When an antiparallel bilayer of PtSe2 on GaSe with its upper layer shifted 1/6 of the cell's long diagonal from AbbA AcB stacking (sites lettered from the bottom, anions in capitals, strained to a common lattice, AbbA BaC is at 1/3) is calculated with r2SCAN+rVV10 (remark: not checked against measurements), the relative energy ΔE referenced to AbbA BaC stacking is 47.22 meV per unit cell, the perpendicular distance between facing atomic planes of neighbouring layers is 3.591 Å and the potential step ΔV (upper minus lower vacuum) is -99.5 mV. When single-layer GaSe covered by an antiparallel SnSe2 monolayer in the AbbA AcB arrangement (stacking listed bottom to top, anions in uppercase, layers strained to a common in-plane lattice constant) is calculated with rev-vdW-DF2 (remark: not checked against measurements; sensitive to the choice of valence shells), the relative energy ΔE referenced to AbbA BaC stacking is 72.66 meV per unit cell and the perpendicular distance between facing atomic planes of neighbouring layers is 3.816 Å. We ran HSE06-D3(BJ) on r2SCAN+rVV10 geometries on an antiparallel bilayer of HfSe2 on GaSe midway between AbbA BaC and AbbA CbA stacking (stacking listed bottom to top, anions in uppercase, layers strained to a common in-plane lattice constant) (remark: not checked against measurements; sensitive to the layer spacing, which this method didn't relax) and found that its relative energy ΔE referenced to AbbA BaC stacking is 10.45 meV per unit cell. We ran optB86b-vdW on an antiparallel bilayer of ZrSe2 on GaSe in AbbA AcB stacking (sites lettered from the bottom, anions in capitals, strained to a common lattice) (remark: not checked against measurements; sensitive to the choice of valence shells) and found that its relative energy ΔE referenced to AbbA BaC stacking is 62.16 meV per unit cell and its perpendicular distance between facing atomic planes of neighbouring layers is 3.700 Å.